First-principles data

crystal; case; method; remark; result
gaseous ZnMe(iBu); name: isobutyl(methyl)zinc; ωB97M-V//ωB97X-D3(BJ); -; ionisation energy (vertical) 8.91 eV
gaseous W(CO)4(NCMe); name: (acetonitrile)tetracarbonyltungsten; B2GP-PLYP-D3(BJ)//ωB97X-D3(BJ); not checked against measurements; "ionisation energy (vertical) 7.43 eV; adiabatic ionization energy 7.30 eV; electron affinity at the fixed neutral geometry 1.07 eV; electron affinity (adiabatic) 1.25 eV; vertical electron detachment energy of the anion 1.42 eV"
gaseous Al(OEt)2; name: diethoxoaluminium; B2GP-PLYP-D3(BJ)//ωB97X-D3(BJ); not checked against measurements; "ionisation energy (vertical) 7.89 eV; adiabatic ionization energy (rearranged cation) 6.65 eV; electron affinity at the fixed neutral geometry 0.96 eV; electron affinity (adiabatic) 1.42 eV; vertical electron detachment energy of the anion 1.82 eV"
gaseous TaO(NH2)3; name: triamidooxotantalum; r2SCAN-D4//ωB97X-D3(BJ); not checked against measurements; "ionisation energy (vertical) 8.52 eV; adiabatic ionization energy 8.62 eV"
gaseous Ru(NH2); name: amidoruthenium; B2GP-PLYP-D3(BJ)//ωB97X-D3(BJ); not checked against measurements; "ionisation energy (vertical) 7.24 eV; adiabatic ionization energy 7.25 eV; electron affinity at the fixed neutral geometry 0.64 eV"
gaseous CoF(CO)3; name: tricarbonylfluorocobalt; r2SCAN-D4//ωB97X-D3(BJ); "not checked against measurements; a ground state's spin is unsure"; "ionisation energy (vertical) 9.18 eV; adiabatic ionization energy 8.90 eV; electron affinity (adiabatic) 2.14 eV"
gaseous Ru(C2H4)(CO); name: carbonyl(ethylene)ruthenium; r2SCAN-D4//ωB97X-D3(BJ); "not checked against measurements; a ground state's spin is unsure"; "ionisation energy (vertical) 7.03 eV; adiabatic ionization energy 7.00 eV; electron affinity at the fixed neutral geometry 0.76 eV; electron affinity (adiabatic) 1.22 eV"
gaseous Al(OH)2; name: dihydroxoaluminium; ωB97M-V//ωB97X-D3(BJ); not checked against measurements; "ionisation energy (vertical) 8.10 eV; electron affinity at the fixed neutral geometry 1.21 eV; electron affinity (adiabatic) 1.50 eV; vertical electron detachment energy of the anion 1.85 eV"
gaseous CrO2Cl; name: chlorodioxochromium; PBE0-D3(BJ)//ωB97X-D3(BJ); "not checked against measurements; the double hybrid and the other functionals disagree"; "ionisation energy (vertical) 11.08 eV; adiabatic ionization energy 10.71 eV; electron affinity at the fixed neutral geometry 3.10 eV; electron affinity (adiabatic) 3.52 eV"
gaseous BMe2(OiPr); name: isopropoxydimethylborane; CCSD(T)//ωB97X-D3(BJ); not checked against measurements; "ionisation energy (vertical) 10.34 eV; adiabatic ionization energy 9.49 eV"
gaseous RuH2F; name: fluorodihydridoruthenium; r2SCAN-D4//ωB97X-D3(BJ); "not checked against measurements; a species has a lower, rearranged form"; "ionisation energy (vertical) 9.14 eV; adiabatic ionization energy (rearranged cation) 8.45 eV; electron affinity at the fixed neutral geometry 1.24 eV; electron affinity (adiabatic) 2.02 eV"
gaseous W(CO)(PH3); name: carbonyl(phosphine)tungsten; ωB97M-V//ωB97X-D3(BJ); not checked against measurements; "ionisation energy (vertical) 6.58 eV; adiabatic ionization energy 6.07 eV"
gaseous WH6; name: tungsten hexahydride; CCSD(T)//ωB97X-D3(BJ); not checked against measurements; "ionisation energy (vertical) 10.92 eV; adiabatic ionization energy (rearranged cation) 8.73 eV; electron affinity at the fixed neutral geometry 0.92 eV; electron affinity (adiabatic) 1.48 eV; vertical electron detachment energy of the anion 2.56 eV"
gaseous Mg(NHMe)2; name: bis(methylamido)magnesium; PBE0-D3(BJ)//ωB97X-D3(BJ); not checked against measurements; "ionisation energy (vertical) 7.44 eV; adiabatic ionization energy 7.37 eV; electron affinity (adiabatic) 0.41 eV; vertical electron detachment energy of the anion 0.93 eV"
gaseous BH2(OSiMe3); name: (trimethylsiloxy)borane; B2GP-PLYP-D3(BJ)//ωB97X-D3(BJ); not checked against measurements; "ionisation energy (vertical) 10.35 eV; adiabatic ionization energy 9.49 eV"
gaseous AlCl(OH)2; name: chlorodihydroxoaluminium; PBE0-D3(BJ)//ωB97X-D3(BJ); not checked against measurements; "ionisation energy (vertical) 11.49 eV; adiabatic ionization energy 10.89 eV; electron affinity (adiabatic) 0.55 eV; vertical electron detachment energy of the anion 1.87 eV"
gaseous SiH2FI; name: fluoroiodosilane; B2GP-PLYP-D3(BJ)//ωB97X-D3(BJ); -; "ionisation energy (vertical) 10.05 eV; adiabatic ionization energy 9.69 eV"
gaseous RuCpEt(CO)2; name: dicarbonyl(cyclopentadienyl)(ethyl)ruthenium; PBE0-D3(BJ)//ωB97X-D3(BJ); not checked against measurements; "ionisation energy (vertical) 8.04 eV; adiabatic ionization energy 7.66 eV; electron affinity (adiabatic) 0.21 eV; vertical electron detachment energy of the anion 1.08 eV"
gaseous WF6(PMe3); name: hexafluoro(trimethylphosphine)tungsten; ωB97M-V//ωB97X-D3(BJ); not checked against measurements; "ionisation energy (vertical) 10.36 eV; adiabatic ionization energy (AIE) with the cation as a loose complex of fragments 7.22 eV; electron affinity at the fixed neutral geometry 1.58 eV; EA (adiabatic, anion made up of loosely associated fragments) 2.87 eV; E(neutral) − E(anion) at the optimised anion geometry (weakly bound fragments) 4.01 eV"
gaseous Co(CO)2(NO); name: dicarbonyl(nitrosyl)cobalt; r2SCAN-D4//ωB97X-D3(BJ); not a one-electron transition, so may not be a spectrum's first strong band; ionisation energy (vertical) 8.28 eV
gaseous iPr-amd; name: the neutral radical of the N,N'-diisopropylacetamidinato ligand; r2SCAN-D4//ωB97X-D3(BJ); not checked against measurements; "ionisation energy (vertical) 8.45 eV; adiabatic ionization energy (rearranged cation) 5.69 eV; electron affinity at the fixed neutral geometry 1.62 eV; vertical electron detachment energy of the anion 1.91 eV"
gaseous P(NH2)3; name: triaminophosphine; r2SCAN-D4//ωB97X-D3(BJ); not checked against measurements; "ionisation energy (vertical) 8.12 eV; adiabatic ionization energy 7.22 eV"
gaseous Ga(AsH3); name: (arsine)gallium; r2SCAN-D4//ωB97X-D3(BJ); not checked against measurements; "ionisation energy (vertical) 5.67 eV; adiabatic ionization energy 5.59 eV; electron affinity at the fixed neutral geometry 0.42 eV; electron affinity (adiabatic) 0.60 eV; vertical electron detachment energy of the anion 0.61 eV"
gaseous AlCl3(C2H4); name: trichloro(ethylene)aluminium; ωB97M-V//ωB97X-D3(BJ); not checked against measurements; "ionisation energy (vertical) 11.22 eV; electron affinity at the fixed neutral geometry 0.02 eV; electron affinity (adiabatic) 1.80 eV; vertical electron detachment energy of the anion 3.10 eV"
gaseous H2SO4; name: sulfuric acid; CCSD(T)//ωB97X-D3(BJ); -; "ionisation energy (vertical) 12.48 eV; adiabatic ionization energy 11.48 eV"
gaseous GeH(OH); name: hydrido(hydroxo)germanium; ωB97M-V//ωB97X-D3(BJ); not checked against measurements; "ionisation energy (vertical) 9.32 eV; adiabatic ionization energy 9.01 eV; electron affinity at the fixed neutral geometry 0.33 eV; electron affinity (adiabatic) 0.52 eV; vertical electron detachment energy of the anion 0.57 eV"
gaseous ZnEt(OiPr); name: ethyl(isopropoxo)zinc; PBE0-D3(BJ)//ωB97X-D3(BJ); not checked against measurements; "ionisation energy (vertical) 8.93 eV; adiabatic ionization energy 8.56 eV"
gaseous SiCl(OMe); name: chloro(methoxo)silicon; ωB97M-V//ωB97X-D3(BJ); not checked against measurements; "ionisation energy (vertical) 9.79 eV; adiabatic ionization energy 9.16 eV; electron affinity (adiabatic) 0.32 eV; vertical electron detachment energy of the anion 0.76 eV"
gaseous GaO; name: gallium monoxide; B2GP-PLYP-D3(BJ)//ωB97X-D3(BJ); not checked against measurements; "ionisation energy (vertical) 10.02 eV; adiabatic ionization energy 9.83 eV; electron affinity at the fixed neutral geometry 2.76 eV; vertical electron detachment energy of the anion 2.76 eV"
gaseous RuBr2(CO)2; name: dibromodicarbonylruthenium; B2GP-PLYP-D3(BJ)//ωB97X-D3(BJ); not checked against measurements; "ionisation energy (vertical) 9.04 eV; electron affinity at the fixed neutral geometry 2.24 eV; electron affinity (adiabatic) 3.25 eV; vertical electron detachment energy of the anion 4.73 eV"
gaseous TiCl3(NH2); name: amidotrichlorotitanium; ωB97M-V//ωB97X-D3(BJ); not checked against measurements; "ionisation energy (vertical) 10.54 eV; adiabatic ionization energy 9.87 eV; electron affinity at the fixed neutral geometry 1.87 eV; electron affinity (adiabatic) 2.45 eV; vertical electron detachment energy of the anion 2.91 eV"
gaseous Fe(chd)(CO)2; name: dicarbonyl(1,3-cyclohexadiene)iron; PBE0-D3(BJ)//ωB97X-D3(BJ); "not checked against measurements; the double hybrid and the other functionals disagree; a ground state's spin is unsure"; "ionisation energy (vertical) 7.24 eV; electron affinity (adiabatic) 1.74 eV"